Simulation summary

monoclinic AlCuTeSe (space group Cc) was studied in r2SCAN, where its ωLO,max equals 363 cm-1.
monoclinic V3Mg2O8 (space group C2/m) was studied in r²SCAN+U and HSE06, where its ωLO,max equals 846 cm-1.
hexagonal Sc2O2S (space group P6_3/mmc) was studied in r2SCAN, where its ωLO,max equals 620 cm-1.
Within r2SCAN, rhombohedral K3CO3F (space group R-3c) is found to have an ωLO,max of 1459 cm-1.
Cu2MgF6 (space group Pnnm) was studied in r²SCAN and HSE06, where its ωLO,max equals 629 cm-1.
Within r²SCAN and HSE06, monoclinic Sr2AgP2O8 (space group C2/m) is found to have an ωLO,max of 1141 cm-1.
Within r²SCAN and r²SCAN+rVV10, hexagonal HgP2 (space group P6_3/mmc) is found to have an ωLO,max of 59 cm-1.
Within r²SCAN and r²SCAN+rVV10, BiSe2 (space group C2/m) is found to have an ωLO,max of 197 cm-1.